Crystal  Space group  Theory  Result
LiMnF4·H2O  Pnma  r²SCAN+U  mean phonon frequency (Li) 334 cm-1; mean phonon frequency (Mn) 304 cm-1; mean phonon frequency (O) 387 cm-1; mean phonon frequency (H) 1685 cm-1; mean phonon frequency (F) 287 cm-1
Na4HgP2  R-3m, rhombohedral  r²SCAN+rVV10  mean phonon frequency (Na) 150 cm-1; mean phonon frequency (Hg) 69 cm-1; mean phonon frequency (P) 218 cm-1